## Sr4GdBiO8 [P2/m]
HSE06 results
calculated energy band gap: 1.25 eV

## Sr(OH)Cl [P63mc]
GW (G0W0 from r2SCAN) results
calculated energy band gap: 8.13 eV

## ordered YSb0.8As0.2 [I4/mmm]
HSE06 results
calculated energy band gap: 0.00 eV

## rubidium silver vanadium bromide Rb2AgVBr6 [C2/m]
r2SCAN+U+rVV10 results
calculated energy band gap: 0.90 eV